[r2SCAN+U] Ba₄Cu₃SnO₉ (Pm-3n): electric field gradient (EFG) Vzz at barium nuclei = -11.3 ×10²¹ V/m², ηQ(Ba) = 0.01, Ba NQCC (absolute value) = 64.5 MHz, highest Ba NQR frequency = 32.2 MHz, electric field gradient (EFG) Vzz at copper nuclei = -3.66 ×10²¹ V/m², ηQ(Cu) = 0.22
[r2SCAN] SrCu₃Ge (P4/nmm): ρ × λ (worst axis) = 15.9 ×10⁻¹⁶ Ω m²
[r2SCAN+rVV10] TlBaZnBr5 (C2/c): mean atomic volume = 37.6 Å^3/atom
[r2SCAN] Mg₄RhPdSi₂ (P-6m2): R at λ = 450 nm = 49 %, R at λ = 550 nm = 49 %, R at λ = 633 nm = 53 %, R at λ = 650 nm = 52 %